* Mg,Mo-codoped polar orthorhombic ZrO<sub>2</sub> (Pca2₁) with 3.12% Mg and 3.12% Mo on the cation sites, stress-free, one quasi-random Zr30MgMoO64 cell: HSE06 hybrid DFT mean strain-clamped static permittivity, electronic plus ionic 26.6, ε<sub>11</sub>^S (static, a = long axis) 21.5, constant-strain static dielectric constant, b-axis component 28.3, static dielectric tensor component ε<sub>33</sub> at fixed strain, with 3 along the polar axis c 30.0
* gadolinium-doped tetragonal Hf<sub>0.5</sub>Zr<sub>0.5</sub>O<sub>2</sub> (space group P42/nmc) with Gd on 6.25% of its cation sites and compensating vacancies on 1.56% of its O sites, stress-free, one quasi-random Hf15Zr15Gd2O63 cell: r2SCAN+rVV10 (remark: this method missed its lab check; the tetragonal cell is distorted, and is tetragonal only on average; the cell is held, and may deform if free; the atoms moved further after the cell was relaxed, which leaves some stress) mean strain-clamped static permittivity, electronic plus ionic 39.6, lowest principal static dielectric constant at constant strain 21.8, intermediate principal static dielectric constant (strain-clamped) 41.9, ε<sub>max</sub>^S (static, largest principal value) 55.2
* cobalt-doped tetragonal Hf<sub>0.5</sub>Zr<sub>0.5</sub>O<sub>2</sub> (space group P42/nmc) with Co on 6.25% of its cation sites and compensating vacancies on 3.12% of its O sites, stress-free, one quasi-random Hf15Zr15Co2O62 cell: r2SCAN+rVV10 (remark: this method missed its lab check) mean strain-clamped static permittivity, electronic plus ionic 39.3, lowest principal static dielectric constant at constant strain 20.2, intermediate principal static dielectric constant (strain-clamped) 37.9, ε<sub>max</sub>^S (static, largest principal value) 60.0
* P21/c Hf<sub>0.5</sub>Zr<sub>0.5</sub>O<sub>2</sub> with 6.25% of the cations replaced by Gd and 6.25% by Ta, stress-free, one quasi-random Hf14Zr14Gd2Ta2O64 cell: DFT-LDA mean strain-clamped static permittivity, electronic plus ionic 19.0, lowest principal static dielectric constant at constant strain 15.4, intermediate principal static dielectric constant (strain-clamped) 19.9, ε<sub>max</sub>^S (static, largest principal value) 21.8
* Ge-doped polar orthorhombic Hf<sub>0.5</sub>Zr<sub>0.5</sub>O<sub>2</sub> (Pca2₁) with Ge on 9.38% of cation sites, stress-free, one quasi-random Zr15Hf14Ge3O64 cell: r2SCAN+rVV10 mean strain-clamped static permittivity, electronic plus ionic 26.3, ε<sub>11</sub>^S (static, a = long axis) 19.4, constant-strain static dielectric constant, b-axis component 29.1, static dielectric tensor component ε<sub>33</sub> at fixed strain, with 3 along the polar axis c 30.5
* monoclinic (P21/c) HfO2 with Al on 12.5% of the cation sites and compensating vacancies on 3.12% of the O sites, with the dopants filling adjacent cation planes in turn, normal to the polar phase's a axis, stress-free, Hf28Al4O62 cell: r2SCAN+rVV10 mean strain-clamped static permittivity, electronic plus ionic 17.1, lowest principal static dielectric constant at constant strain 14.3, intermediate principal static dielectric constant (strain-clamped) 18.1, ε<sub>max</sub>^S (static, largest principal value) 18.9
* a (001) superlattice of perovskite SrTiO3 and CaZrO3, 1 and 1 cation planes in turn, stress-free, space group Pc, pseudocubic axes a ≤ b, single domain at 0 K and fixed strain: GGA-PBEsol (remark: the same calculation in r2SCAN+rVV10 missed its lab check; a very soft mode makes the permittivity uncertain normal to the layers; the cell is polar, so this may be a frozen ferroelectric's response; omits the quantum motion that keeps real SrTiO3 non-polar) ⟨ε<sub>s</sub>⟩ 61.8, out-of-plane static relative permittivity 83.5, a-axis static dielectric constant 50.8, static permittivity in the b direction 50.8, static relative permittivity along the c axis 83.7
* ZrO<sub>2</sub> (monoclinic, P21/c), clamped to the polar phase's (111) plane at 0% biaxial strain, in its own lowest orientation: DFT-LDA (remark: not checked against measurements; the monoclinic phase is strongly distorted) mean strain-clamped static permittivity, electronic plus ionic 25.1, static permittivity normal to the film at fixed strain, with its long axis at about 55° to the film's normal, its twofold axis at about 55° to the film's normal and the normal within its acute angle 22.7, average ion-clamped dielectric constant ε<sub>∞</sub> 5.29, lowest principal static dielectric constant at constant strain 17.4, intermediate principal static dielectric constant (strain-clamped) 23.9, ε<sub>max</sub>^S (static, largest principal value) 34.1